Calculated properties

At the LDA+SOC level, Ti4Ge2SnPb in P2/m shows a density of states within about 0.4 eV of the Fermi level of 0.697 states/eV per atom.

According to DFT (r2SCAN), a (1 1 0)-oriented surface of AuScBaTe3 in P21/m (t_film = 11.5 Å) has an electron affinity of 3.27 eV.

At the DFT (PBEsol) level, Mg_Zn in LiNbO3-type TiZnO3 (1/8 substitution) shows a substitution energy of -2.89 eV.

At the DFT (r2SCAN) level, the (100) surface of Cu2ZnAl2 in Pmmn (4.1 Å film) shows a mean distance to the nearest neighbour of 2.444 Å, a distance between the film's outermost nuclei of 2.263 Å and a shortest distance between two atoms of 2.433 Å.

According to DFT (r2SCAN), a neutral Si vacancy (site 6 of 8) in GeSi4C2 in Cm (42-atom cell, from the pure elements) (remark: doubtful) has a formation energy of -1.08 eV.

At the HSE12s level, N_i[0] in Pd2Ca4N in I4/mmm (supercell of 35 atoms) shows a density of states within about 0.4 eV of the Fermi level of 0.313 states/eV per atom.

According to rev-vdW-DF2, Cd2SrGe2 in I4/mmm has a density of states within about 0.2 eV of the Fermi level of 0.403 states/eV per atom.

According to hybrid DFT (HSE06), Hf4Zr3C2N5 in I4mm has a density of states within about 0.4 eV of the Fermi level of 0.228 states/eV per atom.

At the DFT (PBEsol) level, F_O in CuRbCs4O2Se in P4/mmm (1/8 substitution) (remark: doubtful: the moment doesn't fit the electron count, so bands are partly filled on this k-mesh) shows a net spin moment of the cell of 0.558 μB and a largest spin moment on one atom of 0.006 μB.

According to r2SCAN+rVV10, Ni_Ti[0] in Al2Cu4NiTi in Pmmm (supercell of 32 atoms) has a density of states within about 0.4 eV of the Fermi level of 0.505 states/eV per atom.

At the MS-B86bl level, a (0001)-oriented surface of Pt3IrSb8 in R-3 (t_film = 7.5 Å) (remark: doubtful: it includes the strain energy of another functional's geometry) shows a surface energy of 1.07 J/m².

According to MACE-MPA-0 (machine-learned potential), Ni6SiS2 in I4mm has a shear modulus (Hill average) of 52.45 GPa, a Young's modulus (Hill average) of 139.6 GPa, an elastic constant C11 of 190.8 GPa, an elastic constant C12 of 94.72 GPa, an elastic constant C13 of 113.0 GPa and an elastic constant C33 of 224.6 GPa.

According to MACE-MPA-0 (machine-learned potential), Fe2MoCr3 in Amm2 has a shear modulus (Hill average) of 93.55 GPa, a Young's modulus (Hill average) of 241.4 GPa, a highest zone-centre vibration of the computed cell of 259.1 cm⁻¹, a Poisson's ratio (Hill average) of 0.290, a longitudinal speed of sound in a polycrystal of 6.270 km/s and a transverse speed of sound in a polycrystal of 3.408 km/s.

At the hybrid DFT (HSE06) level, Ba4Mg2AsO5 in P1 (far pair) shows a calculated widest gap near the Fermi level of 2.111 eV and a calculated gap between filled and empty levels of 2.111 eV.

At the DFT (r2SCAN) level, a (1 1 0)-oriented surface of TaCs2Br6 in Fm-3m (t_film = 7.5 Å) shows a surface energy of 0.11 J/m².

At the hybrid DFT (HSE06) level, AuPd2V in R3m shows a density of states within about 0.2 eV of the Fermi level of 0.675 states/eV per atom and a mean Fermi velocity of 5.509 10⁵ m/s.

At the DFT (r2SCAN) level, a 2D sheet of MnS2 shows an ionization energy of 6.02 eV.

According to optB88-vdW, the (11-20) surface of Pd2Te3 in R-3m (8.1 Å film) has a work function of 4.76 eV.

At the MVS level, a (0 0 1)-oriented surface of Ir4LaGe6 in I-42m (t_film = 13.4 Å) shows a work function of 4.94 eV.

At the HSE06+D3(BJ) level, v_Ga[0] (site 4 of 4) in Al4Ga4Se7S in P3m1 (supercell of 48 atoms) shows a calculated widest gap near the Fermi level of 1.597 eV and a calculated gap between filled and empty levels of 0.000 eV.

At the r2SCAN+rVV10 level, v_O[0] in Pd2MnO6 in P-31m (supercell of 27 atoms) shows a mean outward shift of the defect site's first shell of neighbours of -0.006 Å and a largest shift of a host atom of 0.117 Å.

According to rev-vdW-DF2, P substituting for S (next to 3 Bi) in Bi3SbS3Te3 in Cm (1 in 9) has a calculated widest gap near the Fermi level of 0.305 eV and a calculated gap between filled and empty levels of 0.000 eV.

According to DFT (LDA), P_Te in CdCu2GeSe3Te in Cm (1/4 substitution) (remark: doubtful: it includes the strain energy of another functional's geometry) has a substitution energy of 0.37 eV.

At the DFT (r2SCAN) level, a neutral Cu vacancy in Ru2CuO6 in P42/mnm (36-atom cell, from the pure elements) shows a formation energy of 2.38 eV.

At the PBEsol+DMFT level, a (10-10)-oriented surface of Al3MnY3Ge2 in P-62m (t_film = 17.9 Å) (remark: not the ground state) shows a largest lasting moment of a d shell in the paramagnet of 2.624 μB and a largest instantaneous moment of a d shell of 2.988 μB.

According to r2SCAN+D3(BJ), Zr3SSe3Te2 in Cm has a mean distance from Zr to its 6 nearest neighbours of 2.740 Å.

At the hybrid DFT (HSE06) level, a (1 0 0)-oriented surface of Ni2Co7Ir in C2/m (t_film = 12.5 Å) (remark: doubtful: it includes the strain energy of another functional's geometry) shows a surface energy of 2.13 J/m².

At the r2SCAN+rVV10 level, Zn8CdSe9 in Cm (close pair) shows an interaction energy of the pair (negative for attraction) of 0.081 eV.

According to DFT (r2SCAN), O_i[0] in SnZr4PN2 in P-6m2 (supercell of 32 atoms) has a largest shift of a host atom of 0.221 Å.

At the DFT (r2SCAN) level, InIrO4 in P2/c shows a volume of 11.7 Å³ per atom.

At the DFT (r2SCAN) level, Sn3InAg4Au2 in Amm2 (remark: doubtful: the cell and its end members may not have kept one structure) shows an energy of mixing from AuAg2In2 and AuAg2Sn2 in the I4mm structure of 11.87 meV/atom.

According to PET-OMat-S (machine-learned potential), Au2Ni4Zr3Hf in Amm2 has a formation energy of -0.58 eV per atom.